Calculated properties

At the sX-LDA level, a free-standing 2D crystal of PbTe₂Zn (space group R3m, no. 160) (layer number N = 1) shows a calculated lowest direct bandgap of 1.828 eV.
According to GAM, the point defect Sb(W) (site 3 of 3) in C₂N₃V₂W₃ (space group P3m1, no. 156) (1 in every 12 substituted) has a DOS within ~0.4 eV of EF of 0.297 states/eV per atom.
At the r2SCAN+rVV10 level, Al₃NiPtRu(110) surface (space group P4mm, no. 99) (8.6 Å thick) shows a calculated electronic band gap of 0.0 eV.
According to r²SCAN, C₄N₄NbTa₆W (space group Fmm2, no. 42) has an E_f of -0.8 eV/atom.
At the HSE level, Rb2N3I (space group P4/mbm) shows a calculated largest eigenvalue gap in the neighborhood of the Fermi level of 5.111 eV and a calculated energy gap between occupied and unoccupied states of 5.111 eV.
According to r²SCAN, the point defect Heᵢ⁰ in Fe₆GaMn (space group P-6m2, no. 187) (24-atom simulation cell, with respect to the elemental phases) (remark: doubtful: it includes the strain energy of another functional's geometry) has an energy of formation of 5.2 eV.
According to PET-MAD-S 1.6 (machine-learned potential), Ge₃LaPt(100) surface (space group P2/m, no. 10) (8.5 Å thick) has a surface energy γ of 1.1 J/m2.
At the SevenNet-l3i5 (machine-learned potential) level, the point defect K(Sr) (14-fold site) in Bi₃Sr₅ (space group P6₃/mcm, no. 193) (1 in every 20 substituted) shows a ΔE_sub of 0.6 eV.
At the r²SCAN level, a (11-20) film of Cs3K2AuAs2 (about 9 Å thick (on the ordered crystal's own axes)) shows a VBM depth below vacuum of 2.2 eV.
According to BEEF-vdW, the point defect P(S) (site 3 of 6) in Hg₂S₃TeZn₂ (space group Pm, no. 6) (1 in every 12 substituted) (remark: doubtful) has a ΔE_sub of 1.0 eV.
According to GGA-PBEsol, Ag₄Mg₂Sr (space group I4/mmm, no. 139) has a lowest Γ-point phonon frequency excluding acoustic modes (imaginary reported as negative) of 66.81 cm⁻¹.
At the HSE level, Ge substituting for Co in fluorite-type CoSi2 (space group Fm-3m) (1 in 8) shows a DOS within ~0.4 eV of EF of 0.157 states/eV per atom.
According to DFT-LDA, the point defect Sn(Al) (site 2 of 3) in Al₅Mo (space group P6₃22, no. 182) (1 in every 30 substituted) (remark: doubtful: it includes the strain energy of another functional's geometry) has a ΔE_sub of 1.1 eV.
According to r2SCAN+D3(BJ), the point defect V(Si)⁰ in Ge₂HfO₈Si (space group Pm, no. 6) (periodic cell with 48 atoms) has a net spin magnetisation per cell of 4 μ_B and a maximum site-projected spin moment of 0.661 μ_B.
According to WC, CrGaRuV(110) surface (space group F-43m, no. 216) (8.4 Å thick) (remark: doubtful) has a DOS within ~0.2 eV of EF of 0.680 states/eV per atom, a near-EF spin polarization of -4.42 % and a maximum site-projected spin moment of 3.442 μ_B.
At the HISS level, AsHgP(11-20) surface (space group P3m1, no. 156) (7.0 Å thick) (remark: doubtful: it includes the strain energy of another functional's geometry) shows a surface energy γ of 0.3 J/m2.
At the HSE level, C₂TaW(11-20) surface (space group P-6m2, no. 187) (4.4 Å thick) shows a DOS within ~0.2 eV of EF of 0.291 states/eV per atom.
According to r²SCAN, Ag₄Cu(0001) surface (space group R-3m, no. 166) (11.4 Å thick) has a surface energy γ of 0.9 J/m2.
At the r²SCAN level, the point defect Bi(V) in paramontroseite O₂V (1 in every 8 substituted) shows a lattice constant a of 10.02 Å, a lattice parameter b of 2.902 Å, a c of 4.953 Å, an average distance from the dopant site to its 6 nearest neighbors of 2.345 Å and a relative change in volume per atom of 11.71 %.
At the GGA-PBEsol level, IMgO₆Tl (space group P312, no. 149) shows a volume of 12 Å3/atom.
According to HISS, delafossite AlCuO₂ (space group R-3m, no. 166) has a calculated largest eigenvalue gap in the neighborhood of the Fermi level of 4.493 eV and a calculated energy gap between occupied and unoccupied states of 4.493 eV.
At the MACE-MPA-0 (machine-learned potential) level, Pb₆SSe₃Te₂ (space group C2/m, no. 12) shows an E_f of -0.5 eV/atom.
According to SG4, the (010) surface of YWO4 (space group C2/c) (16.4 Å film) has a DOS within ~0.2 eV of EF of 0.504 states/eV per atom.
At the r2SCAN+SOC level, Si substituting for Sn (site 3 of 3) in Ru5Sn7 (space group I4mm) (1 in 21) (remark: doubtful: it includes the strain energy of another functional's geometry) shows a ΔE_sub of -0.1 eV.
According to rev-vdW-DF2, a free-standing 2D crystal of ordered Hf₀.₇₅Zr₀.₂₅S₂ (space group R-3m, no. 166) (2L) has a VBM depth below vacuum of 6.5 eV.
According to r²SCAN, Ca₂H₆Ru(111) surface (space group Fm-3m, no. 225) (16.4 Å thick) has an electron affinity χ of 1.3 eV.
According to r²SCAN, the point defect N(O) (site 4 of 4) in Cu₂O₁₀P₂U (space group C2/m, no. 12) (1 in every 20 substituted) (remark: doubtful) has a calculated largest eigenvalue gap in the neighborhood of the Fermi level of 1.200 eV.
At the DFT-LDA level, a free-standing 2D crystal of AgO₃Se (space group P2₁/m, no. 11) (2L) shows a vacuum work function of 6.2 eV.
According to r²SCAN, the point defect Hg(In) (site 3 of 7) in As₃In₇P₄ (space group Cm, no. 8) (14.3% Hg-doped) has a lattice constant a of 18.48 Å, a lattice parameter b of 4.221 Å, a c of 10.37 Å, an average distance from the dopant site to its 4 nearest neighbors of 2.588 Å and a relative change in volume per atom of -0.377 %.
According to GGA-PBEsol, the point defect As(Ge) in AlGe₂Pd₇ (space group I4/mmm, no. 139) (1 in every 6 substituted) has a ΔE_sub of 0.3 eV.
According to TASK, AlMgNbRu(110) surface (space group F-43m, no. 216) (4.4 Å thick) has an electron affinity χ of 3.9 eV.
At the r²SCAN level, Br₅Fr₂NbSe (space group I4mm, no. 107) shows a lattice constant a of 7.728 Å and a c of 11.17 Å.